* RhMg2LaBa (P4/mmm, tetragonal): r2SCAN meta-GGA colour CIELAB (L*) 75, colour CIELAB (a*) 1, colour CIELAB (b*) 2, colour CIELAB (C*) 3
* ZnAu4Mg5 (P4/mmm, tetragonal): r2SCAN meta-GGA colour CIELAB (L*) 95, colour CIELAB (a*) 0.00, colour CIELAB (b*) 1, colour CIELAB (C*) 1
* ZnBaGe (P6_3/mmc, hexagonal): r2SCAN meta-GGA colour CIELAB (L*) 69, colour CIELAB (a*) 7, colour CIELAB (b*) 6, colour CIELAB (C*) 9
* Pt6Pd2LaCaB2 (P6/mmm, hexagonal): r2SCAN meta-GGA colour CIELAB (L*) 79, colour CIELAB (a*) 3, colour CIELAB (b*) 4, colour CIELAB (C*) 5